Q: What does HSE06-D3(BJ)//r²SCAN+rVV10 give for the reaction SiH2Cl* + H* → SiH2* + HCl(g) (elimination from an adsorbed fragment; the group's Cl leaves with the other site's H, and its Si atom bonds to that site) at an atom of a step's edge and a top atom bonded to it (C-SiH2Cl and Si-H) on otherwise H-passivated 4H-SiC(0001) surface with bilayer-high steps (A = 2.62 nm² per surface cell) (remark: not checked against measurements; the initial surface has a lower form)?
A: The energy of reaction to the separated products is 2.65 eV and the ΔE_r to the adsorbed product state, prior to desorption is 2.37 eV.

Task: estimate the HSE06 (partly with r²SCAN force constants) + T-matrix and Boltzmann transport result for Ga on a lattice site in Si (charge state -1, free-carrier scattering neglected, defect concentration 1 × 10²⁰ cm⁻³) (remark: the same calculation in r2SCAN missed its lab check on dopants that give free carriers).
Answer: average rate of phonon scattering by defects at 1 THz 0.076 ns⁻¹, average rate of phonon scattering by defects at 1.5 THz 0.50 ns⁻¹, average rate of phonon scattering by defects at 2 THz 2.5 ns⁻¹, average rate of phonon scattering by defects at 3 THz 140 ns⁻¹, average rate of phonon scattering by defects at 4 THz 99 ns⁻¹ and average rate of phonon scattering by defects at 6 THz 66 ns⁻¹

Q: What does ωB97M-V/SMD//B3LYP-D4 give for the second transition state in the aqueous cleavage of the Si-B bond of Si(OH)3-BH3⁻ (a cluster model of boron-doped silicon) by water (3 further explicit waters, in pure water, direct path with no adduct; at this point: 2 H transfers)?
A: The Si(central)–B(leaving) Wiberg index is 0.34, the IAO partial charge of the central Si is 1.85 e and the partial charge on the leaving boron from intrinsic atomic orbital analysis is -0.38 e.

Task: estimate the RPBE//rev-vdW-DF2 result for a layer of atomically adsorbed chlorine on the (110) face of tetragonal MoSi2 terminated by molybdenum and silicon (in-plane cell area 1.25 nm²) (remark: not checked against measurements).
Answer: average formation energy per adsorbate with respect to Cl2 gas, 0.8 adsorbates/nm² -1.96 eV, average formation energy per adsorbate with respect to Cl2 gas, 3.2 adsorbates/nm² -1.81 eV, average formation energy per adsorbate with respect to Cl2 gas, 5.6 adsorbates/nm² -1.70 eV, average formation energy per adsorbate with respect to Cl2 gas, 7.2 adsorbates/nm² -1.50 eV, average formation energy per adsorbate with respect to Cl2 gas, 8.8 adsorbates/nm² -1.35 eV and average formation energy per adsorbate with respect to Cl2 gas, 9.6 adsorbates/nm² -1.27 eV